First-principles data

## clean W(110), reaction SiMe(NMe2)3 → SiMe(NMe2)2* + NMe2* (SiMe(NMe2)3 = tris(dimethylamino)(methyl)silane), 1.13 nm² cell
r2SCAN+rVV10 results
Bader charge of the reacting W atom at the transition state: 0.25 e
Bader charge of the reacting Si atom at the transition state: 2.27 e
Bader charge of the reacting N atom at the transition state: -1.31 e